Simulation summary

## orthorhombic rhodium nickel silicide RhNi3Si2(010) surface (space group Pmc21, #26), 13.8 Å thin film
HISS results
density of states within about 0.2 eV of the Fermi energy: 0.174 states/eV per atom

## Sc2RhPd (space group P4/mmm), (110) surface, 11.3 Å film
DFT (r2SCAN) results
density of states within about 0.2 eV of the Fermi energy: 0.602 states/eV per atom

## orthorhombic intermetallic In2Sn5(100) surface (space group Immm, #71), 8.5 Å thin film
hybrid DFT (HSE06) results
remark: doubtful
density of states within about 0.2 eV of the Fermi energy: 0.299 states/eV per atom

## layered perovskite VSr2O4
r2SCAN+rVV10 results
density of states within about 0.2 eV of the Fermi energy: 0.291 states/eV per atom
spin polarization near the Fermi level: 97.82 %
largest local magnetic moment (spin contribution): 0.996 Bohr magnetons

## tetragonal hafnium silicide Hf3Si2 (space group P4/mbm, #127)
rev-vdW-DF2 results
density of states within about 0.2 eV of the Fermi energy: 0.664 states/eV per atom

## Mg4CuO5 (space group I4/mmm), (110) surface, 8.4 Å film
DFT (r2SCAN) results
density of states within about 0.2 eV of the Fermi energy: 0.095 states/eV per atom
spin polarization near the Fermi level: -99.93 %
largest local magnetic moment (spin contribution): 0.754 Bohr magnetons

## hexagonal intermetallic Ti3Co2Cu3(10-10) surface (space group P-62m, #189), 5.6 Å thin film
hybrid DFT (HSE06) results
density of states within about 0.2 eV of the Fermi energy: 0.720 states/eV per atom

## tetragonal In2SbSe(110) surface (space group P4/mmm, #123), 5.9 Å thin film
DFT-PBEsol results
density of states within about 0.2 eV of the Fermi energy: 0.301 states/eV per atom

## MgYAuCu, (110) film, about 7 Å thick, with Li for the outermost Au
HISS+SOC results
remark: doubtful
density of states within about 0.2 eV of the Fermi energy: 0.524 states/eV per atom

## orthorhombic intermetallic NiCuAl (space group Cmcm, #63)
WC results
density of states within about 0.2 eV of the Fermi energy: 0.302 states/eV per atom

## 1T-Ta2CS2 (space group P-3m1, #164), two-dimensional crystal, 2L
HSE06+D3(BJ) results
density of states within about 0.2 eV of the Fermi energy: 0.210 states/eV per atom

## intermetallic CrIr2, film with its surfaces parallel to the (001) planes, t_film ≈ 8 Å, surface ∥ parent {0001}_hex
hybrid DFT (HSE06) results
density of states within about 0.2 eV of the Fermi energy: 0.775 states/eV per atom